Simulation summary

An In atom (bonded to 6 O; 2.83 Å from the defect) at interstitial H (charge -1; as a hydroxyl; nearest metals In at 2.6 Å, In at 2.8 Å, In at 2.8 Å, In at 2.8 Å and In at 2.8 Å) in a-InZnO (In:Zn = 5:1) was studied in r²SCAN (remark: not checked against measurements; a learned potential made the glass; it may ionize in a larger cell; metals trap two of the electrons, and in HSE06 such forms are almost never as stable as charge +1; includes a lasting rearrangement of the glass; without the cell's charged background, about 0.2 eV higher per unit of positive charge; with the core hole its sign may differ), where its initial-state In 1s binding-energy shift (relative to its element's mean in the defect-free film) equals 0.05 eV and its initial-state In 1s binding-energy shift (relative to the same atom without the defect) equals 0.32 eV.

Within r²SCAN, an In atom (neighbours O at 2.08, 2.10, 2.12, 2.14 and 2.35 Å; nearest metal Zn at 3.00 Å; 2.36 Å from the defect) at an O vacancy (charge +2; the missing O was bonded to 2 In and 2 Zn; nearest metals In at 2.4 Å, Zn at 2.5 Å, Zn at 2.7 Å, In at 2.8 Å and Zn at 2.9 Å) in a-InZnO (In:Zn = 1:2) (remark: not checked against measurements; a learned potential made the glass; includes a lasting rearrangement of the glass; without the cell's charged background, about 0.2 eV higher per unit of positive charge; with the core hole its sign may differ) is found to have an initial-state In 1s binding-energy shift (relative to its element's mean in the defect-free film) of 0.40 eV and an initial-state In 1s binding-energy shift (relative to the same atom without the defect) of 0.66 eV.

An In atom (bonded to 5 O; 3.48 Å from the defect) at an O vacancy holding one H (charge +1; as H on metal; the missing O was bonded to 1 In and 2 Ga; nearest metals Ga at 1.9 Å, Ga at 2.2 Å, In at 2.8 Å, In at 3.4 Å and In at 3.5 Å) in amorphous multicomponent oxide with In, Ga and Zn cations in a mole ratio of 3:1:1 was studied in r²SCAN (remark: not checked against measurements; a learned potential made the glass; without the cell's charged background, about 0.2 eV higher per unit of positive charge; with the core hole its sign may differ), where its initial-state In 1s binding-energy shift (relative to its element's mean in the defect-free film) equals -0.29 eV and its initial-state In 1s binding-energy shift (relative to the same atom without the defect) equals 0.02 eV.

Within r²SCAN, an In atom (bonded to 5 O; 2.49 Å from the defect) at an O vacancy holding one H (charge +1; as H on metal; the missing O was bonded to 4 In; nearest metals In at 2.0 Å, In at 2.5 Å, In at 2.6 Å, In at 3.4 Å and In at 4.2 Å) in amorphous multicomponent oxide with In, Ga and Zn cations in a mole ratio of 10:1:1 (remark: not checked against measurements; a learned potential made the glass; without the cell's charged background, about 0.2 eV higher per unit of positive charge; with the core hole its sign may differ) is found to have an initial-state In 1s binding-energy shift (relative to its element's mean in the defect-free film) of 0.44 eV and an initial-state In 1s binding-energy shift (relative to the same atom without the defect) of 0.01 eV.

Within r²SCAN, an In atom (with a share of the trapped electrons; neighbours O at 2.09, 2.23, 2.31 and 2.42 Å; nearest metal Zn at 2.79 Å; 1.69 Å from the defect) at an O vacancy with one H 2.7 Å away (charge -1; as H on metal; the missing O was bonded to 2 In and 1 Zn; the metals nearest to the vacant site are Zn at 1.7 Å, In at 1.7 Å, In at 2.3 Å, Zn at 3.2 Å and In at 3.3 Å) in low-density amorphous InGaZnO4 (5.53 g/cm³) (remark: not checked against measurements; a learned potential made the glass; metals trap two of the electrons, and in HSE06 such forms are almost never as stable as charge +1; without the cell's charged background, about 0.2 eV higher per unit of positive charge; with the core hole its sign may differ) is found to have an initial-state In 1s binding-energy shift (relative to its element's mean in the defect-free film) of 0.07 eV and an initial-state In 1s binding-energy shift (relative to the same atom without the defect) of 0.03 eV.

Within r²SCAN, an In atom (bonded to 5 O; 3.88 Å from the defect) at an O vacancy holding one H (charge +1; as H on metal; the missing O was bonded to 3 In and 1 Zn; nearest metals In at 2.2 Å, In at 2.3 Å, Zn at 2.5 Å, In at 2.6 Å and Ga at 3.3 Å) in amorphous multicomponent oxide with In, Ga and Zn cations in a mole ratio of 4:1:1 (remark: not checked against measurements; a learned potential made the glass; without the cell's charged background, about 0.2 eV higher per unit of positive charge; with the core hole its sign may differ) is found to have an initial-state In 1s binding-energy shift (relative to its element's mean in the defect-free film) of 0.10 eV and an initial-state In 1s binding-energy shift (relative to the same atom without the defect) of 0.03 eV.

An In atom (bonded to 7 O; 3.67 Å from the defect) at interstitial H (charge -1; as H on metal; nearest metals In at 1.8 Å, In at 1.9 Å, Zn at 2.7 Å, Zn at 3.0 Å and In at 3.2 Å) in amorphous multicomponent oxide with In, Ga and Zn cations in a mole ratio of 2:1:1 was studied in r²SCAN (remark: not checked against measurements; a learned potential made the glass; usually not the lowest form at this charge; without the cell's charged background, about 0.2 eV higher per unit of positive charge; with the core hole its sign may differ), where its initial-state In 1s binding-energy shift (relative to its element's mean in the defect-free film) equals -0.46 eV and its initial-state In 1s binding-energy shift (relative to the same atom without the defect) equals -0.09 eV.

Within r²SCAN, an In atom (bonded to 5 O; 3.45 Å from the defect) at an O vacancy (charge +2; the missing O was bonded to 1 In and 2 Ga; nearest metals In at 2.3 Å, Ga at 2.3 Å, Ga at 2.4 Å, In at 2.9 Å and In at 3.4 Å) in amorphous multicomponent oxide with In, Ga and Zn cations in a mole ratio of 3:2:1 (remark: not checked against measurements; a learned potential made the glass; includes a lasting rearrangement of the glass; without the cell's charged background, about 0.2 eV higher per unit of positive charge; with the core hole its sign may differ) is found to have an initial-state In 1s binding-energy shift (relative to its element's mean in the defect-free film) of 0.00 eV and an initial-state In 1s binding-energy shift (relative to the same atom without the defect) of 0.14 eV.

An In atom (neighbours O at 2.09, 2.12, 2.17, 2.23, 2.26 and 2.35 Å; nearest metal In at 3.21 Å) in amorphous multicomponent oxide with In, Ga and Zn cations in a mole ratio of 2:1:3 (defect-free quenched configuration #7) was studied in r²SCAN (remark: not checked against measurements; a learned potential made the glass), where its initial-state In 1s binding-energy shift (relative to its element's mean in the defect-free film) equals -0.31 eV.

Within r²SCAN, an In atom (bonded to 5 O and 1 H; to 6 O without the defect; 2.44 Å from the defect) at interstitial H (charge -1; as H on metal; nearest metals Zn at 1.7 Å, Zn at 2.0 Å, In at 2.4 Å, In at 2.8 Å and Ga at 3.6 Å) in amorphous multicomponent oxide with In, Ga and Zn cations in a mole ratio of 2:3:1 (remark: not checked against measurements; a learned potential made the glass; usually not the lowest form at this charge; includes a lasting rearrangement of the glass; without the cell's charged background, about 0.2 eV higher per unit of positive charge; with the core hole its sign may differ) is found to have an initial-state In 1s binding-energy shift (relative to its element's mean in the defect-free film) of 0.28 eV and an initial-state In 1s binding-energy shift (relative to the same atom without the defect) of 0.25 eV.

An In atom (bonded to 5 O; 2.72 Å from the defect) at interstitial H (charge -1; as a hydroxyl; nearest metals In at 2.6 Å, In at 2.7 Å, In at 2.7 Å, In at 2.8 Å and In at 2.9 Å) in glassy In2O3 was studied in r²SCAN (remark: not checked against measurements; a learned potential made the glass; it may ionize in a larger cell; metals trap two of the electrons, and in HSE06 such forms are almost never as stable as charge +1; includes a lasting rearrangement of the glass; without the cell's charged background, about 0.2 eV higher per unit of positive charge; with the core hole its sign may differ), where its initial-state In 1s binding-energy shift (relative to its element's mean in the defect-free film) equals 0.18 eV and its initial-state In 1s binding-energy shift (relative to the same atom without the defect) equals -0.05 eV.

An In atom (bonded to 6 O; 3.77 Å from the defect) at an O vacancy with one H 2.3 Å away (charge -1; as H on metal; the missing O was bonded to 3 In; the metals nearest to the vacant site are In at 1.3 Å, In at 2.0 Å, In at 2.5 Å, In at 3.7 Å and In at 3.8 Å) in a-InGaO (In:Ga = 3:1) was studied in r²SCAN (remark: not checked against measurements; a learned potential made the glass; the structure isn't a minimum in HSE06; it may ionize in a larger cell; metals trap two of the electrons, and in HSE06 such forms are almost never as stable as charge +1; without the cell's charged background, about 0.2 eV higher per unit of positive charge; with the core hole its sign may differ), where its initial-state In 1s binding-energy shift (relative to its element's mean in the defect-free film) equals 0.04 eV and its initial-state In 1s binding-energy shift (relative to the same atom without the defect) equals 0.17 eV.

An In atom (bonded to 5 O; 2.62 Å from the defect) at interstitial H (charge +1; as a hydroxyl; nearest metals In at 2.6 Å, Ga at 2.6 Å, In at 2.7 Å, In at 2.8 Å and In at 3.5 Å) in a-InGaO (In:Ga = 2:1) was studied in r²SCAN (remark: not checked against measurements; a learned potential made the glass; without the cell's charged background, about 0.2 eV higher per unit of positive charge; with the core hole its sign may differ), where its initial-state In 1s binding-energy shift (relative to its element's mean in the defect-free film) equals 0.30 eV and its initial-state In 1s binding-energy shift (relative to the same atom without the defect) equals 0.26 eV.

Within r²SCAN, an In atom (neighbours O at 2.03, 2.12, 2.18, 2.24 and 2.26 Å; nearest metal In at 3.08 Å; 3.99 Å from the defect) at an O vacancy (charge +2; the missing O was bonded to 3 In and 1 Zn; nearest metals Zn at 2.1 Å, In at 2.4 Å, In at 2.5 Å, In at 3.0 Å and Zn at 3.7 Å) in a-InZnO (In:Zn = 2:1) (remark: not checked against measurements; a learned potential made the glass; includes a lasting rearrangement of the glass; without the cell's charged background, about 0.2 eV higher per unit of positive charge; with the core hole its sign may differ) is found to have an initial-state In 1s binding-energy shift (relative to its element's mean in the defect-free film) of 0.18 eV and an initial-state In 1s binding-energy shift (relative to the same atom without the defect) of 0.48 eV.

Within r²SCAN, an In atom (bonded to 5 O; to 6 O without the defect; 2.25 Å from the defect) at an O vacancy holding two H (charge +2; as one H on metal and a hydroxyl; the missing O was bonded to 3 In and 1 Zn; nearest metals Zn at 1.9 Å, In at 2.1 Å, In at 2.2 Å, Ga at 3.7 Å and In at 3.8 Å) in amorphous In-Ga-Zn oxide (In:Ga:Zn = 2:1:2) (remark: not checked against measurements; a learned potential made the glass; without the cell's charged background, about 0.2 eV higher per unit of positive charge; with the core hole its sign may differ) is found to have an initial-state In 1s binding-energy shift (relative to its element's mean in the defect-free film) of 0.11 eV and an initial-state In 1s binding-energy shift (relative to the same atom without the defect) of 0.42 eV.

Within r²SCAN, an In atom (bonded to 6 O; 2.88 Å from the defect) at interstitial H (charge +1; as a hydroxyl; nearest metals Zn at 2.4 Å, Zn at 2.4 Å, Zn at 2.5 Å, Zn at 2.8 Å and Zn at 2.8 Å) in amorphous In-Zn oxide (In:Zn = 1:5) (remark: not checked against measurements; a learned potential made the glass; without the cell's charged background, about 0.2 eV higher per unit of positive charge; with the core hole its sign may differ) is found to have an initial-state In 1s binding-energy shift (relative to its element's mean in the defect-free film) of -0.03 eV and an initial-state In 1s binding-energy shift (relative to the same atom without the defect) of 0.34 eV.

Within r²SCAN, an In atom (bonded to 5 O; 3.58 Å from the defect) at interstitial H (charge +1; as a hydroxyl; nearest metals Zn at 2.3 Å, Zn at 2.4 Å, In at 2.7 Å, Zn at 2.9 Å and Zn at 3.2 Å) in a-InZnO (In:Zn = 1:3) (remark: not checked against measurements; a learned potential made the glass; includes a lasting rearrangement of the glass; without the cell's charged background, about 0.2 eV higher per unit of positive charge; with the core hole its sign may differ) is found to have an initial-state In 1s binding-energy shift (relative to its element's mean in the defect-free film) of 0.19 eV and an initial-state In 1s binding-energy shift (relative to the same atom without the defect) of 0.10 eV.

Within r²SCAN, an In atom (bonded to 5 O; 3.36 Å from the defect) at interstitial H (charge -1; as a hydroxyl; nearest metals Zn at 2.4 Å, Ga at 2.5 Å, Zn at 2.6 Å, Ga at 2.6 Å and In at 3.1 Å) in amorphous In-Ga-Zn oxide (In:Ga:Zn = 1:4:1) (remark: not checked against measurements; a learned potential made the glass; metals trap two of the electrons, and in HSE06 such forms are almost never as stable as charge +1; includes a lasting rearrangement of the glass; without the cell's charged background, about 0.2 eV higher per unit of positive charge; with the core hole its sign may differ) is found to have an initial-state In 1s binding-energy shift (relative to its element's mean in the defect-free film) of -0.41 eV and an initial-state In 1s binding-energy shift (relative to the same atom without the defect) of -0.05 eV.

Within r²SCAN, an In atom (bonded to 6 O; 3.29 Å from the defect) at interstitial H (charge -1; as a hydroxyl; nearest metals Ga at 2.6 Å, In at 2.7 Å, In at 2.9 Å, In at 2.9 Å and Ga at 2.9 Å) in a-InGaO (In:Ga = 1:1) (remark: not checked against measurements; a learned potential made the glass; metals trap two of the electrons, and in HSE06 such forms are almost never as stable as charge +1; without the cell's charged background, about 0.2 eV higher per unit of positive charge; with the core hole its sign may differ) is found to have an initial-state In 1s binding-energy shift (relative to its element's mean in the defect-free film) of -0.03 eV and an initial-state In 1s binding-energy shift (relative to the same atom without the defect) of -0.08 eV.

An In atom (with a share of the trapped electrons; neighbours O at 2.07, 2.12, 2.14 and 2.16 Å; nearest metal In at 3.02 Å; 1.91 Å from the defect) at an O vacancy (charge 0; the missing O was bonded to 2 In and 2 Zn; nearest metals In at 1.8 Å, In at 1.9 Å, Zn at 2.0 Å, Zn at 2.6 Å and Ga at 3.7 Å) in amorphous multicomponent oxide with In, Ga and Zn cations in a mole ratio of 5:1:6 was studied in r²SCAN (remark: not checked against measurements; a learned potential made the glass; with the core hole its sign may differ), where its initial-state In 1s binding-energy shift (relative to its element's mean in the defect-free film) equals 0.55 eV and its initial-state In 1s binding-energy shift (relative to the same atom without the defect) equals 0.35 eV.

Within r²SCAN, an In atom (bonded to 5 O; to 6 O without the defect; 3.51 Å from the defect) at an O vacancy (charge +2; the missing O was bonded to 2 Ga; nearest metals Ga at 2.2 Å, Ga at 2.7 Å, Ga at 2.9 Å, In at 3.4 Å and In at 3.5 Å) in amorphous In-Ga oxide (In:Ga = 1:2) (remark: not checked against measurements; a learned potential made the glass; without the cell's charged background, about 0.2 eV higher per unit of positive charge; with the core hole its sign may differ) is found to have an initial-state In 1s binding-energy shift (relative to its element's mean in the defect-free film) of -0.11 eV and an initial-state In 1s binding-energy shift (relative to the same atom without the defect) of 0.11 eV.

Within r²SCAN, an In atom (bonded to 5 O; 3.61 Å from the defect) at an O vacancy (charge +2; the missing O was bonded to 2 Ga and 1 Zn; nearest metals Ga at 2.5 Å, Zn at 2.7 Å, Ga at 2.7 Å, Ga at 2.9 Å and Ga at 3.1 Å) in amorphous multicomponent oxide with In, Ga and Zn cations in a mole ratio of 1:2:1 (remark: not checked against measurements; a learned potential made the glass; without the cell's charged background, about 0.2 eV higher per unit of positive charge; with the core hole its sign may differ) is found to have an initial-state In 1s binding-energy shift (relative to its element's mean in the defect-free film) of -0.39 eV and an initial-state In 1s binding-energy shift (relative to the same atom without the defect) of 0.03 eV.